LiCrO2 (lithium chromite) (space group C2/m) / DFT (PBE) / a-axis lattice constant: 4.947 Å / unit cell dimension b: 2.942 Å / c-axis length: 5.127 Å / D_calc: 4.272 g/cm³ / mean nearest-neighbour distance: 2.028 Å / β (conventional cell): 108.7 degrees
smithsonite (ZnCO3) (space group R-3c), +1.6% biaxial strain in the (0001) plane / DFT (r2SCAN) / a-axis lattice constant: 4.725 Å / c-axis length: 14.73 Å / D_calc: 4.388 g/cm³ / mean nearest-neighbour distance: 1.456 Å / shortest C–neighbor distance in the first coordination shell: 1.288 Å / first-shell C bond distance (max.): 1.288 Å; vs experiment: unstrained ZnCO3 (calcite type (smithsonite), R-3c): a = 4.653, c = 15.025 Å (299 K, X-ray diffraction); unstrained ZnCO3 (rhombohedral, R-3c): density = 4.398 g/cm³